Computed values

## ordered Hg0.5Cd0.5O [Pmma, No. 51], (1 1 1) face
r2SCAN+rVV10 results
surface energy: 0.9 J m-2

## F6NiTl2 [P42/mmc, No. 131]
HSE06 results
volume per atom: 16 Å^3/atom

## chromium(II) hydride (CrH2) [I4/mmm, No. 139]
r2SCAN results
bulk modulus B_0: 99 GPa

## CuFe5O8 [F-43m, No. 216]
r2SCAN+U results
shear modulus: 67 GPa
elastic modulus: 180 GPa

## RaBaCuInS4 [P21/c], no spin
r2SCAN results
crystal density: 5.24 g cm⁻³
cohesive energy: 4.20 eV atom⁻¹

## CaCuNiTe3 [P4/nmm]
r2SCAN results
formation energy per atom: -0.6 eV atom⁻¹

## TiCoB4 [Cmmm]
r2SCAN results
volume per atom: 8 Å^3/atom

## BiSiSe3 [R-3]
r2SCAN+rVV10 results
computed smallest direct bandgap minus fundamental bandgap of an isolated layer: 0.28 eV
isolated-layer ionization energy IE (work function if metallic): 5.99 eV
vacuum level offset ΔE_vac between the two sides of an isolated layer: 0.00 eV
computed bulk-to-monolayer band-gap widening: 0.79 eV
areal magnetization of an isolated monolayer: 0 μB per nm²

## As4MoNb2Ti [Pm, No. 6]
r2SCAN results
bulk modulus B_0: 145 GPa

## AlCu5O4 [C2, No. 5]
r2SCAN results
magnetic moment: 0.0 μB per atom

## CrO4W [I41md, No. 109]
r2SCAN+U results
maximum local magnetic moment: 2.47 Bohr magnetons
μ_0M: 0.73 T
energy advantage of parallel spin alignment over the best alternative arrangement: 15 meV per magnetic atom

## B2Fe3Ni [Fmm2, No. 42]
r2SCAN results
formation energy per atom: -0.2 eV atom⁻¹

## AgLaMgSe3 [Pnma, No. 62]
r2SCAN+rVV10 results
computed energy band gap: 1.5 eV

## Cs3MnBr5 [I4/mcm]
r2SCAN+U+rVV10 results
bulk modulus B_0: 14 GPa

## C2In [C2/m, No. 12]
r2SCAN+rVV10 results
volume per atom: 15 Å^3/atom

## CoPdSb [P4/nmm, No. 129]
r2SCAN results
crystal density: 9.95 g cm⁻³
formation energy ΔE_cp relative to the most competing phases: 183 meV per atom
cohesive energy: 3.89 eV atom⁻¹
D(E_F): 0.23 per eV per atom